tetragonal Au2CuSc3 in P4/mmm / LDA / density of states within about 0.2 eV of the Fermi level 0.779 states/eV per atom
BaPtCu4 in P-6m2 / TM / density of states within about 0.2 eV of the Fermi level 0.287 states/eV per atom